cubic Ba-Ti-Au compound Ba3TiAu4 in #217 by PBEsol → theoretical Eg 0.00 eV
hexagonal BaW3P3 (barium tungsten phosphide) in #176 by r2SCAN → theoretical Eg 0.00 eV
RbNbO2 in P63/mmc by HSE06 → theoretical Eg 1.49 eV
orthorhombic K2GeO2 in #19 by r2SCAN+rVV10 → theoretical Eg 2.76 eV